First-principles data

crystal, space group, system, functional, surface energy γ [J m⁻²]
cubic FeRuRhGe, "F-43m, cubic", (110)-oriented surface, r²SCAN, 1.8
rhombohedral SrCu9Al4, "R3c, rhombohedral", (11-20)-oriented surface, r²SCAN, 1.5
Hg3Cd8MoTe8Se4, Cm, (110) surface, r²SCAN+rVV10, 0.3
tetragonal Pd2AuPb, "P4/mmm, tetragonal", (211)-oriented surface, r²SCAN, 0.8
orthorhombic LiNiSn, "Pmmn, orthorhombic", "(001)-oriented surface, no spin", r²SCAN, 0.7
orthorhombic Rb2ZnO2, "Ibam, orthorhombic", (010)-oriented surface, r²SCAN+rVV10, 0.4
CuAl2PN4, Pmn21, (010) surface, r²SCAN+rVV10, 2.3
tetragonal PbSm2ZrO7, "P-4m2, tetragonal", (100)-oriented surface, r²SCAN, 1.3
tetragonal ZrPtAu, "I4mm, tetragonal", (112)-oriented surface, r²SCAN, 1.7
orthorhombic ScReN3, "Cmcm, orthorhombic", (011)-oriented surface, r²SCAN, 1.0
orthorhombic Cs2AuF, "Pnma, orthorhombic", (210)-oriented surface, r²SCAN+rVV10, 0.2
Ni25Si9, P-3, "(11-20) surface, no spin", r²SCAN, 2.3